First-principles data

According to optB88-vdW, trigonal Fe2Ni7 (0001) (P-31m) (12.0 Å slab) (remark: doubtful: it includes the strain energy of another functional's geometry) has a surface energy γ of 2.32 J/m². At the r²SCAN level, a neutral Nb monovacancy in orthorhombic Y3NbO7 (C222_1) (relative to the pure elements, supercell of 44 atoms) shows an E_form of 16.73 eV.